How well do first-principles methods describe GdAl3 (P63/mmc)?

Density
- calculated, r2SCAN: 4.97 g/cm³
- expt.: 4.96 g/cm³ (hexagonal)
- expt.: 4.979 g/cm³ (X-ray density)